Computed values

- anti-Ruddlesden–Popper Bi₂Ca₄O, +1.2% shear deformation between [001] and [100]: PET-OMat-S (machine-learned potential) strain-induced change in total energy 0.311 meV atom⁻¹, shear stress σs 0.297 GPa
- C14H4S12 (space group P-1), -1.2% biaxial strain in the (010) plane: PET-OMat-S+D3(BJ) (machine-learned potential) strain-induced change in total energy 0.114 meV atom⁻¹, mean biaxial stress (tension positive) -0.331 GPa